First-principles data

At the MACE-MPA-0 (machine-learned potential) level, CuInO3 [R3m, #160] shows an enthalpy of formation of -1.11 eV atom⁻¹.
According to MACE-MPA-0 (machine-learned potential), CrPd4Au4 [I4/mmm] (remark: not the ground state) has an enthalpy of formation of -0.06 eV atom⁻¹.
According to HSE06 hybrid DFT, Zr2Pd3Te10 [P-1, #2] has a near-Fermi-level density of states (DOS, window half-width ≈ 0.4 eV) of 0.357 states/eV per atom.
According to r2SCAN meta-GGA, a neutral Cu vacancy in CrCuAl [P4/nmm] (24-atom cell) has an average nearest-neighbor outward relaxation at the defect site of -0.038 Å and a largest displacement of a host atom of 0.089 Å.
According to r²SCAN+SOC, the (010) facet of SrZnSn2 [P21/m, #11] (6.8-Å-thick slab) has a WF of 4.03 eV.
At the r2SCAN meta-GGA level, Hg2Cd3S3Te2 [Cm, #8] shows a unit cell dimension a of 7.530 Å, a lattice parameter b of 4.360 Å, a lattice parameter c of 18.02 Å, a density ρ of 6.176 g cm⁻³, a mean nearest-neighbour distance of 2.604 Å and an average distance between Cd and its 4 nearest neighbours of 2.660 Å.
According to DFT (PBEsol), the (001) surface of Hf2TaNbGe2 [Immm] (22.0 Å film) has an E_surf of 2.00 J/m^2.
According to DFT (PBEsol), a neutral Br monovacancy in EuBrI [Pnma, #62] (pure-element reservoirs, 24-atom supercell) has a defect formation enthalpy ΔHf of 3.69 eV.
According to DFT-LDA, a neutral Mg vacancy (next to 8 Mg, 5 Pt and 2 Zr) in Mg3ZrPt2 [Pmc21] (24-atom cell, from the pure elements) (remark: doubtful: it includes the strain energy of another functional's geometry) has a defect formation enthalpy ΔHf of 2.24 eV.
At the HSE06 hybrid DFT level, KNa4I5 [I4/mmm, #139] shows a theoretical Eg of 4.58 eV.
According to mTASK, Sn4S7O [R3m] has an electron band mass of 0.50 m₀.
According to DFT (PBEsol), Ta substituting for La in t-lanthanum vanadate (on 1 of 6 sublattice sites) has a total magnetic moment per cell of 1.938 Bohr magnetons and a maximum site-projected spin moment of 0.572 Bohr magnetons.
At the HSE06 hybrid DFT level, neutral As on the In site (site 2 of 3) in In3Al5PAs7 [Pm, #6] (32 atoms/cell) shows a theoretical maximum gap around the Fermi energy of 0.458 eV and a theoretical ε(lowest unoccupied) − ε(highest occupied) of 0.458 eV.
At the optPBE-vdW level, Fe substituting for Pt (site 2 of 4) in Zr2NbPt9 [P4/mmm] (1 in 18) (remark: doubtful: the average over energy may be far from the value at the Fermi level itself, and can even change the other way) shows a near-Fermi-level density of states (DOS, window half-width ≈ 0.4 eV) of 0.473 states/eV per atom.
According to DFT (PBEsol), the (100) facet of CoPt2Cu4 [Immm, #71] (4.0-Å-thick slab) has a near-Fermi-level density of states (DOS, window half-width ≈ 0.2 eV) of 0.931 states/eV per atom, a spin polarization ratio near the Fermi energy of -57.84 % and a maximum site-projected spin moment of 1.990 Bohr magnetons.
At the r2SCAN meta-GGA level, Bi3Sb5O14 [P1] shows an average distance between Sb and its 3 nearest neighbours of 2.023 Å.